Sn4As3 (R-3m); OFR2; formation energy from the elements -0.09 eV atom⁻¹
delta-Er2S3 (P21/m); revTPSS; formation energy from the elements -2.15 eV atom⁻¹
double perovskite Sr2YTaO6; B3LYP; formation energy from the elements -3.49 eV atom⁻¹
Ba1 Gd2 O5 Zn1 (Pnma); DFT (PBE); formation energy from the elements -2.81 eV atom⁻¹
cubic RbBH4 (F-43m); r2SCAN+D4; formation energy from the elements -0.45 eV atom⁻¹ [lab value: RbBH4 (Fm-3m): formation enthalpy = -56.6 kcal/mol (298 K)]
Ruddlesden-Popper Sr2TiO4; HSE06 hybrid DFT; formation energy from the elements -3.16 eV atom⁻¹ [lab value: formation enthalpy = -2287.4 kJ/mol, or -3.3868 eV/atom (298 K)]
orthorhombic LaScO3 (Pnma); r2SCAN0; formation energy from the elements -3.92 eV atom⁻¹
As1 Sb1 (R3m); BEEF-vdW; formation energy from the elements 0.00 eV atom⁻¹
CrB-type NbB; HSE06 hybrid DFT; formation energy from the elements -0.93 eV atom⁻¹
CuSO4·5H2O (P-1); vdW-DF2; formation energy from the elements -1.00 eV atom⁻¹ [lab value: formation enthalpy = -2280 kJ/mol for CuSO4(H2O)5 (triclinic)]
FeO (Fm-3m); r2SCAN+D3; formation energy from the elements -1.27 eV atom⁻¹ [lab value: formation enthalpy = -272 kJ/mol]
CsHoZnTe3 (Cmcm); HSE06+D3; formation energy from the elements -1.28 eV atom⁻¹
orthorhombic BaBr2; MACE-MPA-0 (a learned potential that was trained on PBE), at its own relaxed structure and not DFT's; formation energy from the elements -2.22 eV atom⁻¹ [lab value: formation enthalpy = -757.3 kJ/mol (298 K)]
Ho1 Ni1 Sb1 (F-43m); DFT-LDA; formation energy from the elements -0.99 eV atom⁻¹
CdI2-type GeI2 (P-3m1); PBE+D3; formation energy from the elements -0.34 eV atom⁻¹ [lab value: formation enthalpy = -88.002 kJ/mol (298 K)]
N8 Si5 Sr2 (Pmn2_1); DFT (PBEsol); formation energy from the elements -1.31 eV atom⁻¹